Calculated properties

At the PBEsol+U level, a neutral vacant N site (Va_N) (site 4 of 4) in SnZn₂GeN₄ [Pc] (32-atom simulation cell) (remark: doubtful: the moment doesn't fit the electron count, so bands are partly filled on this k-mesh) shows a total spin magnetic moment of the cell of 0.624 μB and a max. atomic spin moment m_s of 0.103 μB.
According to PBE+D3(BJ), N substituting for Se (site 1 of 3) in Hf2SnSe6 [P-3m1] (1 in 24) (remark: doubtful) has a total spin magnetic moment of the cell of 0.330 μB and a max. atomic spin moment m_s of 0.054 μB.
At the DFT (r2SCAN) level, a neutral vacant Sb site (Va_Sb) in skutterudite CoSb₃ (32-atom simulation cell) (remark: doubtful: the moment doesn't fit the electron count, so bands are partly filled on this k-mesh) shows a total spin magnetic moment of the cell of 1.5 μB and a max. atomic spin moment m_s of 0.782 μB.
At the PBEsol+D3 level, a neutral vacant Te site (Va_Te) (6-fold site) in a sheet of Sb₄S₃SeTe₂ (20-atom simulation cell) (remark: doubtful) shows a total spin magnetic moment of the cell of 0.187 μB and a max. atomic spin moment m_s of 0.036 μB.
According to WC, Sb at the Cd position (Sb_Cd) (site 2 of 5) in Cd₅SSe₄ [Cm] (1 in every 15 substituted) (remark: doubtful: the moment doesn't fit the electron count, so bands are partly filled on this k-mesh) has a total spin magnetic moment of the cell of 0.555 μB and a max. atomic spin moment m_s of 0.129 μB.
At the r2SCAN+D3(BJ) level, a neutral In-on-As antisite (next to 1 Al and 3 In) in In2Ga2AlAs5 [R3m] (40-atom cell) (remark: doubtful) shows a total spin magnetic moment of the cell of 0.222 μB and a max. atomic spin moment m_s of 0.017 μB.
According to PBE+D3(BJ), a neutral Li interstitial defect (Liᵢ) in NbS₂Cl₂ [C2/m] (30-atom simulation cell) (remark: doubtful) has a total spin magnetic moment of the cell of 0.332 μB and a max. atomic spin moment m_s of 0.023 μB.
At the DFT (r2SCAN) level, Sn at the As position (Sn_As) in AlInAsP [P3m1] (1 in every 9 substituted) (remark: doubtful: the moment doesn't fit the electron count, so bands are partly filled on this k-mesh) shows a total spin magnetic moment of the cell of 0.501 μB and a max. atomic spin moment m_s of 0.111 μB.
According to DFT (r2SCAN), a neutral vacant Cs site (Va_Cs) (next to 2 Br, 4 Cl, 4 Cs, 2 I and 2 Rb) in Rb₃Cs₃Cl₃IBr₂ [Cmm2] (36-atom simulation cell) has a total spin magnetic moment of the cell of 1 μB and a max. atomic spin moment m_s of 0.182 μB.
According to DFT (PBEsol), S at the N position (S_N) (site 4 of 4) in Mg₂GeSiN₄ [P2₁] (1 in every 16 substituted) has a total spin magnetic moment of the cell of 0.925 μB and a max. atomic spin moment m_s of 0.194 μB.
At the HSEsol level, a neutral F interstitial defect (Fᵢ) in CuLa₄LiO₈ [Cmmm] (28-atom simulation cell) shows a total spin magnetic moment of the cell of 1 μB and a max. atomic spin moment m_s of 0.167 μB.
At the DFT (r2SCAN) level, vanadium at the Si position (next to 3 N and 1 O) in BaSi₆N₈O [Cm] (1 in every 12 substituted) shows a total spin magnetic moment of the cell of 0.998 μB and a max. atomic spin moment m_s of 0.956 μB.
At the DFT (PBEsol) level, Cd at the As position (Cd_As) in a sheet of AsI₃ (1 in every 8 substituted) (remark: doubtful: the moment doesn't fit the electron count, so bands are partly filled on this k-mesh) shows a total spin magnetic moment of the cell of 0.637 μB and a max. atomic spin moment m_s of 0.021 μB.
At the PBE+D3 level, O substituting for F (site 1 of 4) in CaPbF4 [P21/m] (12.5% O) shows a total spin magnetic moment of the cell of 0.989 μB and a max. atomic spin moment m_s of 0.398 μB.
According to DFT-LDA, F at the O position (F_O) in nitratine (NaNO₃) (doped with 16.7% fluorine) has a total spin magnetic moment of the cell of 1 μB and a max. atomic spin moment m_s of 0.461 μB.
At the AM05 level, C at the N position (C_N) (site 2 of 5) in AlSc₃YN₅ [Imm2] (doped with 10% carbon) (remark: doubtful) shows a total spin magnetic moment of the cell of 0.439 μB and a max. atomic spin moment m_s of 0.244 μB.